First-principles data

[r2SCAN] Ba7LaMnNb15O48 (space group P1): shear modulus = 54 GPa, Young's modulus = 137 GPa
[r2SCAN] InMo2O4 (space group P-1): shear modulus = 34 GPa, Young's modulus = 83 GPa
[r2SCAN] intermetallic Fe3Co4Ga (space group P4/mmm): shear modulus = 114 GPa, Young's modulus = 290 GPa
[r2SCAN] Pd2CuAg (space group P4/mmm): shear modulus = 40 GPa, Young's modulus = 110 GPa
[r²SCAN+rVV10] Be2PoTe (space group Pmc21): shear modulus = 38 GPa, Young's modulus = 94 GPa
[r2SCAN] intermetallic Ba2Y2Ni4Ir3 (space group C2/m): shear modulus = 23 GPa, Young's modulus = 59 GPa
[r2SCAN] SiO(SO4) (space group P212121): shear modulus = 58 GPa, Young's modulus = 147 GPa
[r2SCAN] Ti5AlGeSi8 (space group Amm2): shear modulus = 111 GPa, Young's modulus = 260 GPa
[r2SCAN] Hf7Ti2Ge2N8 (space group P-6m2): shear modulus = 139 GPa, Young's modulus = 347 GPa
[r2SCAN] copper selenide Cu15Se8 (space group P21): shear modulus = 22 GPa, Young's modulus = 61 GPa
[r2SCAN] zirconium niobium carbide ZrNb3C4 (space group R-3m): shear modulus = 205 GPa, Young's modulus = 498 GPa
[r²SCAN+rVV10] Bi2MgTe4 (space group R-3m): shear modulus = 19 GPa, Young's modulus = 47 GPa
[r2SCAN] L12 Mg3In (space group Pm-3m): shear modulus = 24 GPa, Young's modulus = 60 GPa
[r2SCAN] magnesium molybdenum oxide Mg3Mo2O9 (space group Pnma): shear modulus = 36 GPa, Young's modulus = 88 GPa
[r²SCAN+U] sodium nickel oxide Na2Ni7O14 (space group R-3): shear modulus = 35 GPa, Young's modulus = 91 GPa
[r²SCAN+D4] silicon diselenide (space group Fdd2): shear modulus = 14 GPa, Young's modulus = 35 GPa
[r²SCAN+rVV10] lithium thallium oxide LiTlO2 (space group I41/amd): shear modulus = 45 GPa, Young's modulus = 116 GPa
[r2SCAN] tantalum vanadium nitride TaVN2 (space group P-6m2): shear modulus = 253 GPa, Young's modulus = 611 GPa
[r2SCAN] ZnTeO4 (space group P2/c): shear modulus = 67 GPa, Young's modulus = 175 GPa
[r2SCAN] intermetallic Sc6Cu17Al7 (space group Fm-3m): shear modulus = 65 GPa, Young's modulus = 166 GPa
[r2SCAN] lutetium scandium aluminum oxide Lu5ScAl6O18 (space group Pmc21): shear modulus = 128 GPa, Young's modulus = 322 GPa
[r2SCAN] orthorhombic lanthanum vanadite: shear modulus = 86 GPa, Young's modulus = 223 GPa
[PBEsol] Ba6Sr4Ac2Cu3O6N6 (space group Immm): shear modulus = 35 GPa, Young's modulus = 91 GPa
[r²SCAN+rVV10] thallium tantalum telluride Tl3TaTe4 (space group Pnma): shear modulus = 6 GPa, Young's modulus = 17 GPa
[r2SCAN] Hf3Pt3CuInSn2 (space group Imm2): shear modulus = 57 GPa, Young's modulus = 153 GPa
[r2SCAN] potassium magnesium titanium fluoride K2Mg4TiF14 (space group C2/m): shear modulus = 30 GPa, Young's modulus = 76 GPa
[r2SCAN] manganese iron gold nitride Mn2Fe6AuN9 (space group R-3m): shear modulus = 61 GPa, Young's modulus = 162 GPa
[r2SCAN] calcium lutetium oxide Ca3Lu2O6 (space group P-3m1): shear modulus = 65 GPa, Young's modulus = 168 GPa
[r2SCAN] LiLuMgN2 (space group P3m1): shear modulus = 111 GPa, Young's modulus = 264 GPa
[r2SCAN] lithium copper arsenide LiCu4As2 (space group R-3m): shear modulus = 20 GPa, Young's modulus = 55 GPa
[r2SCAN] Ca4P2O (space group I4/mmm): shear modulus = 49 GPa, Young's modulus = 117 GPa
[r2SCAN] intermetallic CeMn7Pt24 (space group Pm-3m): shear modulus = 79 GPa, Young's modulus = 213 GPa